Computed values

Crystal & Space group & System & Theory & Remark & Result \\
\hline
MgTiGa$_2$ & P4/mmm & - & DFT-HSE06 & - & cell volume per atom 16.2 Å³/atom \\
NbMoSe$_3$Te & P3m1 & - & rev-vdW-DF2 & without LO-TO splitting & highest-frequency Γ mode without LO–TO splitting 297 1/cm \\
LaZnAl & Ima2 & - & DFT-r2SCAN & - & a-axis length 4.711 angstrom; b lattice parameter 7.591 angstrom; c lattice constant 7.744 angstrom; density 5.547 g cm⁻³; mean nearest-neighbour distance 2.821 angstrom \\
AgZn2InSe4 & I-42m & -3% biaxial strain in the (001) plane & SCAN0 & - & calculated E$_g$ (direct) 2.362 eV; E$_{strained}$ − E$_{unstrained}$ 9.388 meV/atom; ⟨σ$_∥$⟩ (tension positive) -2.072 GPa \\